Relaxed structures from a DFT study of N on C's site at the Si core of the 30° Shockley partial in SiC (F-43m)

They can include metastable forms and reference structures, such as a clean host or a free molecule. Learned potentials proposed many of the starting structures, and made any amorphous part.

The defect in the dipole's cell (C287NSi288, net moment 1 μB), relaxed in r2SCAN:
576
Lattice="16.4965 -15.1155 0.7512 15.6266 15.1155 -0.6638 0 0 12.3218" pbc="T T T"
C 9.608 7.232 -0.273
Si 20.337 5.348 -0.17
C 20.322 7.225 -0.175
Si 11.404 7.853 -0.19
Si 22.091 7.86 -0.229
C 11.423 9.75 -0.17
C 16.853 2.198 -0.056
Si 13.271 2.825 -0.092
C 13.222 4.712 -0.144
C 18.572 4.715 -0.128
Si 15.002 5.338 -0.124
C 14.986 7.225 -0.135
Si 16.766 7.85 -0.131
C 16.771 9.737 -0.106
Si 13.22 10.37 -0.11
Si 18.548 10.361 -0.124
C 18.569 12.247 -0.072
Si 11.669 0.301 0.043
Si 16.935 0.313 0.032
C 13.267 12.262 -0.039
Si 15.068 12.898 -0.02
C 9.975 -0.363 0.117
C 13.503 -2.836 0.169
Si 9.99 -2.251 0.231
Si 20.631 -2.191 0.175
C 22.52 -5.329 0.319
C 24.314 -2.735 0.34
Si 8.254 -4.815 0.367
Si 24.309 -4.682 0.392
C 8.274 -2.995 0.362
C 6.463 -5.392 0.453
Si 4.707 -2.234 0.548
Si 26.152 -2.176 0.651
C 4.735 -0.338 0.659
Si 3.049 0.319 0.745
C 31.681 -0.321 0.843
C 26.277 -0.287 0.949
Si 29.929 0.319 0.894
C 3.237 2.21 0.915
Si 5.06 2.821 0.977
Si 26.523 2.889 1.132
C 5.099 4.714 1.06
C 26.54 4.759 1.168
Si 6.906 5.319 1.191
Si 8.709 7.871 1.241
C 7.369 -0.502 1.261
C 8.785 2.146 1.319
C 24.739 2.328 1.252
C 10.525 4.703 1.328
Si 22.993 5.389 1.284
C 22.983 7.254 1.294
Si 10.567 2.81 1.385
Si 21.262 2.85 1.396
C 15.902 4.711 1.424
C 21.235 4.727 1.362
Si 12.314 5.334 1.38
Si 17.675 5.34 1.413
C 12.304 7.227 1.363
C 17.657 7.223 1.404
Si 19.431 7.85 1.377
Si 14.092 7.851 1.403
C 14.105 9.742 1.43
C 19.431 9.73 1.398
Si 15.892 10.368 1.445
N 23.083 -0.29 1.492
C 14.18 2.196 1.472
C 19.514 2.206 1.462
Si 15.95 2.826 1.472
C 15.933 12.26 1.508
Si 17.721 12.894 1.496
C 12.526 -0.325 1.621
C 17.848 -0.317 1.584
Si 9.002 0.269 1.573
Si 14.281 0.31 1.584
Si 19.596 0.324 1.552
Si 24.724 0.524 1.607
C 14.401 -12.902 1.692
Si 16.187 -12.27 1.672
C 16.232 -10.38 1.732
Si 18.02 -9.752 1.745
Si 16.222 -4.718 1.742
C 16.176 -2.833 1.691
Si 12.612 -2.209 1.709
Si 17.944 -2.203 1.686
Si 12.69 -9.738 1.779
C 12.69 -7.858 1.798
C 18.035 -7.861 1.768
Si 14.466 -7.23 1.768
Si 19.824 -7.236 1.804
C 14.448 -5.347 1.756
C 19.817 -5.338 1.784
Si 10.889 -4.733 1.818
Si 21.605 -4.711 1.832
C 10.856 -2.853 1.783
C 21.569 -2.8 1.765
Si 7.36 -2.303 1.842
Si 23.341 -2.189 1.8
C 23.416 -7.884 1.92
Si 9.136 -7.246 1.896
C 9.125 -5.38 1.91
C 25.219 -5.327 1.964
Si 5.576 -4.764 2.008
C 5.59 -2.893 2.038
Si 27.028 -4.729 2.11
Si 5.798 0.274 2.115
C 27.064 -2.831 2.186
Si 28.885 -2.218 2.26
C 2.189 -0.326 2.277
Si 0.443 0.316 2.326
C 29.024 -0.322 2.41
Si 27.299 0.329 2.505
C 5.989 2.153 2.507
C 27.376 2.226 2.644
Si 25.661 5.386 2.731
Si 7.818 2.745 2.783
Si 23.889 2.951 2.823
C 7.813 4.665 2.767
C 23.877 4.796 2.812
Si 9.606 5.321 2.841
C 9.608 7.23 2.808
C 22.169 2.211 2.925
C 13.219 4.708 2.937
Si 20.339 5.35 2.91
C 14.987 7.225 2.946
C 20.324 7.229 2.905
Si 11.403 7.854 2.89
Si 16.767 7.852 2.95
Si 22.094 7.868 2.851
C 11.42 9.753 2.911
C 11.483 2.184 2.968
C 16.855 2.198 3.022
Si 13.265 2.82 2.991
Si 18.613 2.834 2.997
C 18.573 4.716 2.952
Si 15 5.336 2.957
C 16.777 9.741 2.974
Si 13.216 10.371 2.972
Si 18.558 10.366 2.956
C 13.259 12.265 3.044
C 18.6 12.258 3.007
C 15.193 -0.32 3.129
C 20.499 -0.312 3.107
Si 11.586 0.303 3.136
Si 16.943 0.314 3.11
Si 22.212 0.342 3.063
Si 15.058 12.897 3.062
C 17.059 -12.904 3.202
Si 18.857 -12.274 3.214
C 13.513 -2.84 3.248
Si 15.273 -2.205 3.219
C 9.791 -0.343 3.218
Si 13.531 -12.263 3.251
C 13.566 -10.376 3.304
C 18.906 -10.383 3.286
Si 20.703 -9.763 3.341
Si 15.348 -9.747 3.282
C 15.355 -7.86 3.304
Si 17.137 -7.233 3.305
C 11.787 -5.358 3.343
C 17.123 -5.346 3.291
Si 13.554 -4.721 3.296
Si 18.902 -4.719 3.308
C 18.858 -2.831 3.251
Si 9.946 -2.218 3.316
Si 20.626 -2.196 3.272
C 10.032 -7.867 3.409
C 20.722 -7.865 3.358
Si 11.803 -7.234 3.351
Si 22.516 -7.24 3.433
C 22.522 -5.327 3.399
C 24.327 -2.736 3.407
C 6.456 -5.375 3.534
Si 8.218 -4.735 3.454
Si 24.315 -4.683 3.466
C 8.18 -2.818 3.454
Si 4.768 -2.243 3.624
Si 26.184 -2.182 3.729
C 4.947 -0.35 3.715
Si 3.147 0.303 3.807
C 31.652 -0.322 3.928
C 26.413 -0.312 4.042
Si 29.906 0.32 3.986
Si 24.766 0.52 3.962
C 3.261 2.198 3.989
Si 5.074 2.81 4.05
C 5.105 4.709 4.133
Si 26.538 2.903 4.221
C 26.55 4.769 4.25
C 24.778 2.334 4.335
Si 6.908 5.318 4.268
Si 8.708 7.872 4.321
C 8.751 2.127 4.419
C 10.517 4.694 4.411
C 21.236 4.723 4.438
Si 22.992 5.39 4.372
C 12.301 7.224 4.443
C 22.983 7.255 4.373
C 19.512 2.204 4.54
Si 10.553 2.796 4.473
Si 21.264 2.842 4.483
C 15.903 4.711 4.504
Si 12.31 5.329 4.461
Si 17.676 5.338 4.493
C 17.657 7.222 4.485
Si 14.091 7.849 4.483
Si 19.431 7.848 4.458
C 14.105 9.741 4.509
C 19.428 9.727 4.482
Si 15.893 10.368 4.524
C 23.187 -0.281 4.584
Si 14.285 0.309 4.646
Si 19.59 0.321 4.641
C 14.183 2.195 4.55
Si 15.952 2.825 4.551
C 15.935 12.259 4.582
Si 17.723 12.895 4.568
C 12.533 -0.328 4.669
C 17.842 -0.319 4.665
C 14.393 -12.901 4.773
Si 16.181 -12.269 4.753
C 16.229 -10.38 4.813
Si 18.017 -9.751 4.825
C 18.033 -7.861 4.848
Si 14.467 -7.229 4.85
C 14.447 -5.346 4.838
Si 16.222 -4.718 4.824
C 10.857 -2.858 4.838
C 16.174 -2.834 4.773
C 21.573 -2.812 4.845
Si 12.612 -2.212 4.776
Si 17.941 -2.204 4.77
Si 8.931 0.262 4.825
Si 12.695 -9.732 4.862
C 12.692 -7.854 4.881
Si 19.822 -7.236 4.885
C 19.816 -5.342 4.865
Si 10.89 -4.737 4.885
Si 21.604 -4.71 4.914
Si 23.357 -2.151 4.881
C 23.417 -7.885 4.999
Si 9.136 -7.249 4.958
C 9.126 -5.384 4.955
C 25.218 -5.326 5.043
Si 5.573 -4.769 5.101
Si 7.338 -2.296 5.104
Si 27.024 -4.728 5.195
C 5.577 -2.902 5.151
C 27.058 -2.831 5.279
Si 28.878 -2.21 5.349
C 2.201 -0.324 5.321
Si 0.45 0.316 5.383
Si 5.721 0.291 5.369
C 29.002 -0.314 5.516
Si 27.251 0.34 5.604
C 5.956 2.178 5.606
C 7.34 -0.49 5.684
C 27.376 2.232 5.73
C 7.807 4.673 5.849
Si 25.657 5.39 5.811
Si 7.798 2.76 5.873
Si 23.894 2.906 5.893
C 23.881 4.776 5.888
Si 9.604 5.323 5.923
C 9.607 7.232 5.888
Si 22.092 7.859 5.931
C 11.499 2.186 6.046
C 22.161 2.223 6.012
C 13.222 4.712 6.017
C 18.573 4.713 6.033
Si 15.002 5.337 6.037
Si 20.339 5.344 5.99
C 14.986 7.225 6.026
C 20.323 7.223 5.985
Si 11.403 7.854 5.971
Si 16.766 7.85 6.03
C 11.422 9.751 5.99
Si 18.548 10.361 6.037
Si 22.247 0.343 6.107
C 16.854 2.197 6.104
Si 13.272 2.825 6.07
Si 18.614 2.831 6.079
C 16.771 9.737 6.055
Si 13.219 10.371 6.051
C 18.569 12.247 6.089
C 13.267 12.263 6.122
Si 15.067 12.898 6.141
C 15.177 -0.32 6.212
C 20.501 -0.307 6.181
Si 11.669 0.301 6.204
Si 16.936 0.312 6.192
C 17.062 -12.904 6.276
Si 13.529 -12.264 6.336
Si 18.861 -12.276 6.289
C 13.502 -2.836 6.329
C 18.857 -2.832 6.329
Si 15.266 -2.204 6.3
Si 20.628 -2.191 6.343
C 9.975 -0.363 6.278
C 13.567 -10.376 6.386
C 18.907 -10.385 6.36
Si 20.704 -9.768 6.418
Si 15.348 -9.748 6.364
C 15.356 -7.861 6.385
C 20.722 -7.87 6.437
Si 11.799 -7.229 6.432
Si 17.137 -7.234 6.386
C 11.778 -5.351 6.425
C 17.123 -5.347 6.371
Si 13.549 -4.719 6.378
Si 18.902 -4.719 6.387
Si 9.99 -2.251 6.392
C 10.024 -7.853 6.491
Si 22.516 -7.243 6.512
C 22.52 -5.334 6.479
Si 8.254 -4.815 6.528
Si 24.312 -4.683 6.549
C 8.274 -2.995 6.523
C 24.32 -2.759 6.493
C 6.464 -5.393 6.613
Si 4.707 -2.235 6.709
Si 26.148 -2.173 6.812
C 4.735 -0.338 6.82
Si 3.048 0.319 6.906
C 31.682 -0.321 7.004
C 26.301 -0.284 7.112
Si 29.929 0.319 7.056
C 3.236 2.21 7.076
Si 5.059 2.82 7.138
C 5.099 4.713 7.221
Si 26.524 2.897 7.297
C 26.545 4.766 7.329
C 7.369 -0.502 7.422
C 24.752 2.346 7.416
Si 6.906 5.319 7.352
Si 22.994 5.388 7.445
Si 8.708 7.872 7.403
C 8.785 2.146 7.48
Si 10.567 2.81 7.547
C 10.524 4.704 7.49
C 21.236 4.727 7.522
Si 12.314 5.334 7.541
C 12.303 7.227 7.524
C 22.984 7.254 7.454
Si 19.432 7.848 7.537
C 14.181 2.196 7.633
C 19.516 2.204 7.623
Si 15.951 2.825 7.633
Si 21.269 2.846 7.559
C 15.903 4.711 7.585
Si 17.677 5.339 7.574
C 17.658 7.223 7.565
Si 14.092 7.851 7.564
C 14.104 9.743 7.591
C 19.431 9.729 7.558
Si 15.892 10.369 7.606
C 17.847 -0.318 7.746
C 23.088 -0.311 7.652
Si 9.002 0.269 7.734
Si 14.283 0.31 7.745
Si 19.599 0.319 7.712
C 15.932 12.26 7.669
Si 17.72 12.894 7.657
Si 16.186 -12.271 7.833
Si 17.943 -2.204 7.847
C 12.527 -0.324 7.783
Si 24.727 0.528 7.753
C 14.401 -12.902 7.853
C 16.231 -10.382 7.893
Si 18.019 -9.754 7.905
Si 12.692 -9.734 7.941
C 18.033 -7.864 7.929
Si 14.467 -7.229 7.929
C 14.447 -5.347 7.917
C 19.812 -5.347 7.945
Si 16.222 -4.719 7.902
C 10.857 -2.852 7.944
C 16.174 -2.834 7.852
C 21.557 -2.824 7.925
Si 12.612 -2.209 7.87
Si 23.332 -2.163 7.946
C 12.691 -7.856 7.959
Si 19.821 -7.239 7.964
Si 10.89 -4.733 7.979
Si 21.598 -4.715 7.991
Si 7.36 -2.303 8.003
C 23.416 -7.885 8.081
Si 9.136 -7.246 8.057
C 9.125 -5.379 8.071
C 25.219 -5.329 8.125
Si 5.576 -4.764 8.169
C 5.59 -2.893 8.198
Si 27.025 -4.728 8.271
C 27.064 -2.832 8.347
Si 5.798 0.274 8.276
Si 28.884 -2.216 8.421
C 2.188 -0.326 8.439
Si 0.442 0.316 8.488
C 29.029 -0.321 8.574
Si 27.299 0.326 8.661
C 5.989 2.153 8.668
C 27.378 2.226 8.805
Si 7.817 2.745 8.943
C 7.813 4.665 8.928
Si 25.662 5.388 8.892
Si 23.89 2.951 8.983
C 23.878 4.8 8.974
Si 9.606 5.322 9.003
C 9.607 7.232 8.97
Si 22.094 7.868 9.011
C 11.483 2.185 9.129
C 22.165 2.225 9.101
C 13.219 4.708 9.098
C 18.575 4.715 9.113
Si 15.001 5.336 9.117
Si 20.341 5.349 9.07
C 14.987 7.225 9.106
C 20.325 7.229 9.066
Si 11.402 7.855 9.051
Si 16.768 7.851 9.11
C 16.777 9.741 9.135
C 11.419 9.753 9.073
Si 13.215 10.371 9.133
Si 18.558 10.366 9.116
Si 22.222 0.337 9.202
C 16.857 2.198 9.184
Si 13.265 2.82 9.152
Si 18.616 2.832 9.157
C 13.258 12.265 9.206
C 18.6 12.258 9.168
Si 15.057 12.897 9.224
C 15.195 -0.32 9.292
C 20.491 -0.311 9.281
Si 11.586 0.303 9.297
Si 16.947 0.313 9.272
C 17.059 -12.904 9.363
Si 13.531 -12.263 9.413
Si 18.857 -12.275 9.375
C 18.905 -10.384 9.447
Si 15.348 -9.747 9.443
C 13.513 -2.84 9.409
C 18.856 -2.833 9.411
Si 15.273 -2.204 9.38
Si 20.626 -2.196 9.423
C 9.792 -0.343 9.379
C 13.568 -10.375 9.465
Si 20.703 -9.763 9.502
C 15.355 -7.861 9.465
C 20.722 -7.866 9.518
Si 11.804 -7.233 9.512
Si 17.137 -7.233 9.465
C 11.787 -5.357 9.504
C 17.122 -5.347 9.452
Si 13.554 -4.721 9.457
Si 18.901 -4.72 9.467
Si 9.946 -2.218 9.477
C 10.033 -7.865 9.571
Si 22.516 -7.24 9.593
C 22.522 -5.33 9.559
Si 8.219 -4.734 9.615
Si 24.315 -4.678 9.627
C 8.18 -2.818 9.615
C 24.33 -2.747 9.571
C 6.456 -5.375 9.695
Si 4.768 -2.243 9.785
Si 26.178 -2.185 9.888
C 4.947 -0.35 9.876
Si 3.147 0.303 9.968
C 31.653 -0.322 10.091
Si 29.906 0.319 10.147
Si 24.779 0.53 10.117
C 26.42 -0.317 10.203
C 3.261 2.198 10.15
Si 5.075 2.81 10.211
C 5.105 4.709 10.294
Si 26.539 2.905 10.38
C 26.551 4.772 10.411
Si 6.908 5.318 10.429
C 24.782 2.343 10.501
Si 22.992 5.392 10.532
C 22.983 7.256 10.535
Si 8.708 7.874 10.484
C 8.751 2.127 10.579
Si 10.553 2.796 10.634
Si 21.263 2.848 10.638
C 10.517 4.694 10.572
C 21.235 4.728 10.605
Si 12.311 5.329 10.622
C 12.301 7.224 10.604
C 17.657 7.222 10.646
Si 14.092 7.849 10.643
Si 19.431 7.848 10.618
C 19.428 9.727 10.643
C 14.183 2.196 10.711
C 19.513 2.205 10.705
Si 15.952 2.825 10.711
C 15.903 4.711 10.665
Si 17.676 5.339 10.653
C 14.105 9.741 10.669
Si 15.893 10.368 10.685
C 15.935 12.259 10.743
Si 17.723 12.895 10.728
C 12.534 -0.327 10.83
C 17.846 -0.317 10.835
C 23.209 -0.272 10.786
Si 14.285 0.309 10.807
Si 19.594 0.323 10.8
C 14.393 -12.902 10.935
Si 16.181 -12.269 10.914
C 16.175 -2.833 10.936
Si 12.612 -2.211 10.937
Si 17.943 -2.203 10.929
C 16.229 -10.38 10.974
Si 18.017 -9.75 10.986
Si 12.696 -9.731 11.022
C 12.693 -7.853 11.042
C 18.033 -7.86 11.009
Si 14.468 -7.228 11.011
Si 19.823 -7.235 11.045
C 14.448 -5.346 11
C 19.816 -5.341 11.025
Si 10.891 -4.736 11.046
Si 16.223 -4.718 10.984
C 10.857 -2.858 10.999
C 21.575 -2.81 11.004
Si 23.36 -2.148 11.03
Si 8.931 0.262 10.986
Si 9.137 -7.248 11.119
C 9.126 -5.383 11.117
Si 21.604 -4.708 11.07
C 23.416 -7.884 11.16
C 25.216 -5.321 11.209
Si 5.573 -4.769 11.261
C 5.577 -2.902 11.311
Si 7.338 -2.296 11.265
Si 27.024 -4.728 11.357
C 27.057 -2.832 11.442
Si 28.877 -2.211 11.511
C 2.201 -0.324 11.483
Si 0.45 0.316 11.544
Si 5.721 0.291 11.53
C 29 -0.315 11.681
C 7.34 -0.49 11.844
Si 27.247 0.338 11.758
C 5.956 2.178 11.767
C 27.376 2.228 11.891
Si 7.798 2.76 12.034
Si 23.897 2.911 12.047
C 7.808 4.673 12.01
Si 25.657 5.39 11.971
C 23.881 4.777 12.05
Si 9.604 5.322 12.083
Si 22.244 0.364 12.246
C 11.499 2.186 12.207
C 22.164 2.225 12.181
Si 18.612 2.833 12.238
C 17.063 -12.904 12.437
Si 18.861 -12.275 12.45
C 15.177 -0.319 12.373
C 20.524 -0.305 12.358
Si 13.529 -12.264 12.497
C 13.567 -10.376 12.547
C 18.907 -10.384 12.521
Si 15.348 -9.747 12.525
C 15.357 -7.861 12.546
Si 17.138 -7.232 12.546
C 17.125 -5.345 12.532
Si 13.549 -4.719 12.538
Si 18.905 -4.717 12.547
C 18.862 -2.829 12.491
Si 15.266 -2.203 12.461
Si 20.705 -9.767 12.579
C 20.723 -7.867 12.598
Si 11.799 -7.229 12.593
C 11.778 -5.351 12.586
C 10.024 -7.854 12.652
Si 22.516 -7.242 12.673
